In-Ga-Zn oxide (amorphous, 10:1:1 metal atomic ratio), In atom (bonded to 6 O; 3.19 Å from the defect) at interstitial H (charge +1; as a hydroxyl; nearest metals In at 2.7 Å, In at 2.7 Å, In at 2.7 Å, In at 3.2 Å and In at 3.2 Å) by LAK on r2SCAN geometries (remark: such values missed their lab check, which had only other elements; a learned potential made the glass; the structure isn't a minimum in HSE06) -> ¹¹⁵In nuclear quadrupole coupling constant (C_Q) -104 MHz
Al on In's site near the interface of amorphous Al2O3 on amorphous In3GaZn2O8, 2.3 Å into the amorphous In3GaZn2O8 from interface 1, at a site bonded to 5 O by hybrid DFT (HSE06) (remark: one site in one model; a metastable level; involves a charge at which the stack's own anions bond to each other; this method missed its lab check) -> (+2/+1) charge transition level above the VBM of amorphous In3GaZn2O8 1.16 eV, conduction band minimum of amorphous In3GaZn2O8 minus the (+2/+1) charge transition level 1.11 eV, (+2/+1) charge transition level above the VBM of amorphous Al2O3 1.00 eV, conduction band minimum of amorphous Al2O3 minus the (+2/+1) charge transition level 4.44 eV
In-Ga-Zn oxide (amorphous, 2:3:1 metal atomic ratio), O atom (bonded to 1 In and 2 Ga at 1.87 to 2.26 Å), defect-free, quenched sample 3 by r2SCAN with semicore states (remark: such values missed their lab check; a learned potential made the glass; the sign means little, as η is near 1) -> C_Q (e²qQ/h) of ¹⁷O -3.14 MHz
α-quartz SiO2(10-10) with 7.6 vicinal silanols per nm², after replacing 0.8 OH per nm² by F, reaction OH(surface) + HF(g) → F(surface) + H2O(g), 1.31 nm² cell by HSE06//r2SCAN+rVV10 (remark: not checked against measurements) -> average reaction energy from zero to this coverage -0.17 eV
BPSG with an atomic ratio B:P:Si = 3:2:14 (modeled as Si28B6P4O75), reaction B-O + HBr → B-Br + H-O of one molecule with one B-O bond, at one 1.36 Å bond picked as typical, with the attacked B bonded to 3 O, and the leaving O to 1 B and 1 Si at an angle of 137° to the bond, before the molecule comes by r2SCAN+rVV10 (remark: the glass is a bond-switching model) -> QTAIM charge of the attacked B center 2.44 e, AIM charge on the departing oxygen atom -1.62 e
amorphous In-Ga oxide (In:Ga = 1:1), In atom (bonded to 4 O; to 5 O without the defect; 2.33 Å from the defect) at an O vacancy (charge 0; the missing O was bonded to 3 In and 1 Ga; nearest metals Ga at 1.6 Å, In at 2.1 Å, In at 2.3 Å, In at 2.6 Å and In at 3.2 Å) by DFT (r2SCAN) (remark: such values missed their lab check, which had only other elements; a learned potential made the glass) -> ¹¹⁵In nuclear quadrupole coupling constant (C_Q) 211 MHz, asymmetry parameter η of the electric field gradient tensor 0.51
ordered Hf0.5Zr0.5O2 (space group Pc), Mg-C pair (MgHf–CO), polar orthorhombic phase, Hf and Zr in alternate (001) planes, charge -2, at a 3-fold site of O, C1 symmetry by PBEsol at r2SCAN's lattice -> d(C–O) at the defect 1.492 Å
c-boron arsenide, Cr at the B position (CrB), net spin 2 μB at charge +1 and 3 μB at charge 0 by hybrid DFT (HSE06) (remark: may be a broken-symmetry spin state; such energies were too low in their lab check) -> E_em^vert (e⁻ capture, initial q = +1) 1.33 eV, vertical excitation energy from the defect level to the CBM, initial charge state 0 1.72 eV, vertical transition energy for radiative hole capture, initial charge state 0 0.10 eV, vertical excitation energy from the VBM to the defect level, initial charge state +1 0.49 eV